compound & symmetry & theory & result \\
\hline
Ni3Al2B2 & Cmmm & r2SCAN & principal EFG component Vzz at the Al site 0.24 ×10²¹ V/m²; EFG asymmetry parameter η at the Al site 0.89; unsigned quadrupole coupling constant (QCC) of Al 0.848 MHz; highest Al NQR frequency 0.228 MHz; principal EFG component Vzz at the B site -0.92 ×10²¹ V/m²; EFG asymmetry parameter η at the B site 0.49 \\
Rb2Hg(CO3)2 & C2/m & r2SCAN & CBM effective mass 0.82 m0 \\
FrCuPuSe3 & Cmcm & r²SCAN+rVV10 & maximum spin moment within an atomic sphere 4.28 μB; energy difference E_non-AM − EAM between the most stable non-altermagnetic and altermagnetic orders -28 meV per magnetic atom \\
Ca2MgIn6 & P-3m1 & r2SCAN & ε2^inter(0.5 eV) 129; ε2^inter(0.75 eV) 69; ε2^inter(1 eV) 44; ε2^inter(1.25 eV) 33; ε2^inter(1.5 eV) 24; ε2^inter(2 eV) 24 \\
orthorhombic Rh2 Sb2 Ta1 Y1 & Pmn2₁ & r2SCAN & density of states effective mass for electrons 1.6 m0; CB effective density of states at 300 K 4.9e+19 cm⁻³; energy separation between the two lowest conduction bands 0.00 eV; effective hole mass 0.71 m0; hole DOS effective mass 1.3 m0; hole effective density of states (Nv) at 300 K 3.6e+19 cm⁻³ \\
orthorhombic Ir1 Si1 Sr2 & Amm2 & r2SCAN & CIE 1976 lightness 75; CIELAB a* 5; CIELAB b* -2; metric chroma C*ab 5 \\
tetragonal Ca1 Hf1 Ir2 Zr1 & I4̄m2 & r2SCAN & average Bader volume of Ca 14.6 Å3; average Bader volume of Hf 16.0 Å3; average Bader volume of Zr 15.4 Å3; average Bader volume of Ir 32.4 Å3 \\
orthorhombic Co1 Ni5 & Cmmm & r2SCAN & free-carrier plasma energy without interband screening 6.83 eV; lowest principal unscreened plasma frequency 6.57 eV; lowest volume plasmon energy Ep 11.73 eV; plasmonic quality factor −ε1/ε2 at 633 nm 0.50; αs (opaque sample) 27 %; daylight transmission at 10 nm thickness 17 % \\
rhombohedral Ni2 O6 Pd1 Ti1 & R3 & r²SCAN+U & mh (∥ ab) 4.4 m0; effective mass of holes in the c direction 12 m0 \\
monoclinic Mn1 O6 Pd1 Ru1 & C2/c & r²SCAN+U & unsigned quadrupole coupling constant (QCC) of Ru 28.5 MHz; highest Ru NQR frequency 7.85 MHz \\
tetragonal Hf2 Mg1 Pd3 & P4/mmm & r2SCAN & (ρλ)_max (worst transport axis) 17.1 ×10⁻¹⁶ Ω m² \\
triclinic Cl8 Fr3 Pu2 & P1̄ & r²SCAN+rVV10 & energy offset ΔE to the next same-spin valence band 0.39 eV \\